First-principles data

- GaTaO4 (C2/m), (111) surface, ending in O over TaO and Ga, from the bulk band edges: r2SCAN meta-GGA electron affinity χ 3.29 eV